Computed values

Crystal	Space group	Case	Theory	Remark	Result
gaseous SrO	-	name: strontium monoxide	binary-encounter-Bethe (BEB) theory on Hartree-Fock orbitals with an ωB97M-V threshold	not checked against measurements	total electron impact ionisation cross-section at 50 eV 9.18 Å²; total electron impact ionisation cross-section at 70 eV 8.96 Å²; total electron impact ionisation cross-section at 100 eV 8.26 Å²; total electron impact ionisation cross-section at 200 eV 6.17 Å²; total electron impact ionisation cross-section at 500 eV 3.47 Å²; total electron impact ionisation cross-section at 1000 eV 2.06 Å²
dissociation of adsorbed SiHF into adsorbed SiF and H on Mo(110)	-	-	RPBE//rev-vdW-DF2	-	energy barrier for the surface reaction from the adsorbed initial state 0.13 eV
H2O2 adsorbed on bare α-quartz SiO2(0001), closed by siloxane bridges	-	coverage 0.70 per nm², intact	r2SCAN+rVV10	-	slab deformation energy 0.01 eV; deformation energy of the adsorbate 0.00 eV; interaction energy of the deformed adsorbate and surface -0.31 eV; E_c^nl contribution to E_ads -0.11 eV; zero-point energy change upon adsorption (ΔZPE) 0.03 eV; highest-frequency harmonic mode of the adsorbate 3754 cm-1
gas-phase reaction CH3CH2OH → CH2OH + CH3	-	-	a collision-limit estimate on PBE0-D3(BJ) with Lindemann falloff	not checked against measurements	log10 of an upper bound on the rate constant in s⁻¹ at 300 °C, in 100 Pa of N2 -13.9
a-In–Ga–Zn–O with cation ratio In:Ga:Zn = 2:3:1	-	O atom (bonded to 1 In, 1 Ga and 1 Zn; 3.70 Å from the defect) at interstitial H (charge +1; as a hydroxyl; nearest metals Ga at 2.4 Å, Zn at 2.8 Å, In at 2.8 Å, In at 3.4 Å and In at 3.5 Å)	LAK on r2SCAN geometries	such values missed their lab check; a learned potential made the glass	¹⁷O C_Q 6.37 MHz
ordered Sc0.125Al0.875N	Cm	phosphorus atom occupying an aluminum lattice site, ordered alloy, Wyckoff position 2a, coordinated by 4 N at an average distance of 1.91 Å	G0W0 from r2SCAN + r2SCAN relaxation energies	the host's gap may be too narrow; not converged with the cell's size; not checked against measurements	(0/+2) defect level above the top of the valence band 4.00 eV
the gas-phase dissociation SnEt2Cl2 → SnEtCl2 + C2H5	-	-	PBE0-D3(BJ)//ωB97X-D3(BJ)	not checked against measurements	bond strength (BDE, 0 K) 2.57 eV
bare Cu(111) surface	-	reaction MoCl5 → MoCl4* + Cl* at a full inhibitor layer of butylphosphonic acid (bound by BuPO3H2 → PC4H10O3* + ½ H2; 5.4 per nm²), less one molecule per cell,, cell footprint 1.48 nm², gas pressure set to 10 Pa	transition-state theory on r2SCAN+rVV10	not checked against measurements; each molecule is taken to wait as the bound ion; from a constrained structure, not a true saddle; the adsorbed precursor is ionized, so this holds only at about one per cell; the inhibitors move aside, over an unknown barrier; the product can fall back, so it assumes a further step that takes 1 s; the reference layer relaxed to a lower form; the top may be a constrained point on the way into the layer; with estimated vibrations	log10 of the net rate per site in s⁻¹ at 250 °C, ignoring competing reactions -0.1; log10 of the net rate per site in s⁻¹ at 400 °C, ignoring competing reactions -0.7; log10 of the net rate per site in s⁻¹ at 550 °C, ignoring competing reactions -3.0
dissociation of adsorbed CH3CHCHC into adsorbed CH2CHCHC and H on Ni(111)	-	-	optB88-vdW//rev-vdW-DF2	the same calculation in rev-vdW-DF2 missed its lab check	energy barrier for the surface reaction from the adsorbed initial state 0.53 eV
isolated neutral Cu–Kr atom pair	-	energies in the center-of-mass system, classical scattering by the repulsive branch of the lowest state identified	scalar-relativistic ωB97M-V	not checked against measurements	elastic momentum-transfer cross section Q_m at 100 eV 3.79 Å²; elastic momentum-transfer cross section Q_m at 300 eV 2.38 Å²; elastic momentum-transfer cross section Q_m at 1000 eV 1.35 Å²; elastic momentum-transfer cross section Q_m at 3000 eV 0.693 Å²
L10 TiAl(111) with one adsorbed C atom per cell	-	surface area per cell: 111 Å²	r2SCAN + Boltzmann transport	this method missed its lab check on pure metals	diffuse scattering fraction 1 - p (0 for specular scattering) 0.912; ⟨Δρ·d⟩ per surface, average over current directions, thick film 16.63 μΩ cm nm; dρ/d(1/t) per surface in the thick-film limit, J ∥ [1-10] 12.72 μΩ cm nm; dρ/d(1/t) per surface in the thick-film limit, J ∥ [11-2] 20.54 μΩ cm nm; effective diffuse-scattering area per defect 9.5 Å²; defect-induced increase in the resistivity-thickness product, scaled to a defect density of 1 nm⁻² 1.74 μΩ cm nm
polar orthorhombic (Pca21) HfO2 with Ba on 3.12% of the cation sites and compensating vacancies on 1.56% of the O sites	-	(111) film at -2% biaxial strain, one quasi-random Hf31BaO63 cell, uniform polarization reversal through the tetragonal structure	PBEsol	not checked against measurements; the tetragonal structure is no minimum here, so the path may pass by others	polarization switching barrier 76.1 meV per formula unit; relative energy of the reversed state (initial state = 0, dopants not redistributed) 65.4 meV per formula unit; ½ΔP on switching, c-axis component 53.0 μC/cm2